First-principles data

- cubic gallium arsenide (space group No. 216), relaxed shear on the (111) plane in the [11$\bar{2}$] direction at a fixed hydrostatic pressure of −2 GPa, stress and strain measured from equilibrium at that pressure: r2SCAN length of the most stretched Ga–As bond at 17.5% shear strain 2.509 Å, length of the most stretched Ga–As bond at 21% shear strain 2.521 Å, length of the most stretched Ga–As bond at 24.5% shear strain 2.534 Å, length of the most stretched Ga–As bond at 28% shear strain 2.548 Å, length of the most stretched Ga–As bond at 31.5% shear strain 2.559 Å, length of the most stretched Ga–As bond at 35% shear strain 2.571 Å